DFT results

Mo substituting for W at the (211) twin boundary in C11b WSi2, substituting on the most open W site, one solute atom per 0.85 nm² / DFT (r2SCAN) (remark: not checked against measurements) / solute segregation energy, referenced to a substitutional site in bulk WSi2 (negative values favour segregation): 0.00 eV